First-principles data

Calculations on the gas-phase reaction MoO2(iPr-amd)2 + NH3 → MoO2(NH2)(iPr-amd) + HiPr-amd (iPr-amd: N,N'-diisopropylacetamidinato) with transition-state theory on r²SCAN-D4//PBE0-D3(BJ) (remark: not checked against measurements; the barrier from the reactants' complex may be much higher) yield a log10(k_obs/s⁻¹) under pseudo-first-order conditions, 100 Pa co-reactant, 200 °C of -5.3, a log10(k_obs/s⁻¹) under pseudo-first-order conditions, 100 Pa co-reactant, 300 °C of -4.1 and a log10(k_obs/s⁻¹) under pseudo-first-order conditions, 100 Pa co-reactant, 400 °C of -3.2. With LDA, we obtain for the Ga2Se3 analogue of monolayer α-In2Se3 (at +1% biaxial strain, in a form that is polar, but stacked as AbBaC, on the polar form's lattice) (remark: not checked against measurements) a ΔE_tot w.r.t. the polar polymorph of 10.51 meV per 5-atom cell. With LAK on r²SCAN geometries, we obtain for an O atom (bonded to 1 In, 1 Ga and 1 Zn; 2.93 Å from the defect) at interstitial H (charge -1; as H on metal; nearest metals Ga at 1.7 Å, Ga at 1.7 Å, Ga at 2.8 Å, Ga at 3.1 Å and Zn at 3.3 Å) in amorphous oxide with a metal composition of In:Ga:Zn = 2:1:1 (remark: such values missed their lab check; a learned potential made the glass; usually not the lowest form at this charge) an electric quadrupole coupling constant C_Q of the O-17 nucleus of 4.70 MHz. Calculations on V_O in an Mo(110)/m-HfO2(010)/Mo(110) stack with 5.6 extra O atoms per nm² (in monoclinic HfO2, 4.3 Å from the outermost electrode layer at interface 2, site with 4 Hf nearest neighbours, areal density 9.4×10¹³ cm⁻²) with r2SCAN (remark: one site in one model; only metastable here; not checked against measurements) yield a defect formation energy, EF set by the metal electrode, μ from the total energy of the O2 molecule of 6.54 eV, an energy to transfer this site's O into an inner interstitial site of the electrode (negative if energetically favourable) of 5.69 eV and an energy cost of taking O from this site to the nearer interface (negative = energy gain) of 2.56 eV.